Calculated properties

In₄AsNSb₂ in Pm, monoclinic | PET-OMat-S (machine-learned potential) | bulk modulus 46 GPa
YSc₂Pd₃(110) surface in P4/mmm, tetragonal, 4.7 Å thin film | r2SCAN | surface energy per unit area 1.1 J m⁻²
SiO2 in P6322 | HSE06 | calculated largest Eg near the Fermi energy 7.341 eV | calculated energy gap between occupied and unoccupied states 7.341 eV; vs experimental value: SiO2 (phase not stated): band gap = 9.0 eV (indirect)
Sc₂Hf₃NbN₆ in C2/m, monoclinic | r2SCAN | lattice parameter along the a axis 5.512 angstrom | b 9.563 angstrom | unit-cell edge length c 5.485 angstrom
Ta₄CN in C2/m, monoclinic | r²SCAN+D3(BJ)-ATM | DOS within ~0.4 eV of EF 0.361 states/eV per atom
LiNbO3-type ZnSnO₃ in R3c, rhombohedral | PET-MAD-S 1.6 (machine-learned potential) | bulk modulus 189 GPa
ordered Zr₀.₂Ti₀.₈Fe in P4/mmm, tetragonal | HSEsol | calculated Eg 0.0 eV
NbSeTe in R3m, rhombohedral, two-dimensional crystal, 1 monolayer | r²SCAN+SOC (remark: doubtful) | WF 5.4 eV